{"formula": "orthorhombic tungsten monophosphide", "case": "(100) slab, 5.7 Å film", "xc": "vdW-DF-C09", "work function Φ [eV]": 5.07}
{"formula": "InGaO3", "sg": "No. 155", "xc": "PBE", "calculated max. energy gap near EF [eV]": 1.615, "calculated HOMO-LUMO gap [eV]": 1.615, "measured": "InGaO3 (β-Ga2O3 type, C2/m): band gap = 3.3 eV (approximate)"}
{"formula": "SrSe", "sg": "Fm-3m", "case": "neutral Se vacancy, 32-atom cell", "xc": "LDA", "remark": "doubtful", "total spin moment per cell [μ_B]": 0.218, "max. atomic spin moment ms [μ_B]": 0.005}
{"formula": "cubic disilver oxide", "sg": "No. 224", "case": "(111) slab, 10.9 Å film", "xc": "PBEsol", "average nearest-neighbor distance [Å]": 2.041, "distance between the top and bottom atomic planes of the slab [Å]": 9.499, "closest atom–atom distance [Å]": 2.013}
{"formula": "3C-SiC", "sg": "F-43m", "case": "(110) surface, 9.2 Å film, hydrogen-capped", "xc": "PBE+D3(BJ)", "ionization potential (IP) [eV]": 5.11}
{"formula": "Zr2Sn2S5Se3", "sg": "No. 6", "xc": "PET-OMAD-S+D3(BJ) (machine-learned potential)", "remark": "without LO-TO splitting", "ω_max(Γ) [cm^-1]": 325}
{"formula": "HfTi4N5", "sg": "No. 166", "case": "sulfur substituting for nitrogen (site 3 of 3), 5% S", "xc": "r2SCAN+D3(BJ)-ATM", "average DOS within approximately ±0.4 eV of the Fermi level [states/eV per atom]": 0.383}
{"formula": "Pt3TeSe5", "sg": "No. 146", "xc": "PBE+D3(BJ)", "crystallographic density Dx [g cm⁻³]": 9.947, "average nearest-neighbor distance [Å]": 2.546, "a-axis lattice constant [Å]": 6.617, "length of lattice vector c [Å]": 14.63, "mean Se–neighbor distance (3 nearest neighbors) [Å]": 2.540, "mean Te–neighbor distance (3 nearest neighbors) [Å]": 2.644}
{"formula": "NaTh3", "sg": "Pm-3m", "xc": "r²SCAN", "a-axis lattice constant [Å]": 5.034}
{"formula": "KAlTe2", "sg": "I4/mcm", "case": "(101) surface, 8.0 Å film", "xc": "HSE06@PBE", "calculated band gap Eg [eV]": 2.75}
{"formula": "Co3NiSi8", "sg": "No. 65", "case": "germanium substituting for silicon (next to 2 Co and 2 Ni), 12.5% Ge", "xc": "PBE", "average DOS within approximately ±0.4 eV of the Fermi level [states/eV per atom]": 0.300}
{"formula": "HfSSe", "sg": "No. 10", "case": "2D sheet, 3 layers", "xc": "PBE+D3(BJ)", "ionization potential (IP) [eV]": 5.70}
{"formula": "Sn3GeS4Se4", "sg": "No. 156", "xc": "PBE+D3(BJ)", "lowest zone-center optical phonon frequency (negative if imaginary) [cm^-1]": 65.89}
{"formula": "Y4Sc2AlInN8", "sg": "No. 6", "xc": "PBEsol", "remark": "doubtful: it includes the strain energy of another functional's geometry", "mixing enthalpy with respect to R3m Y2ScAlN4 and R3m Y2ScInN4 [meV/atom]": 10.44}
{"formula": "vanadium disilicide (VSi2)", "case": "(0001)-oriented slab, about 11 Å thick, with Mo for the outermost V", "xc": "r²SCAN", "remark": "doubtful", "work function Φ [eV]": 4.23}
{"formula": "BaSr2PbO", "sg": "No. 123", "xc": "PBE+D3(BJ)", "bulk modulus K [GPa]": 41}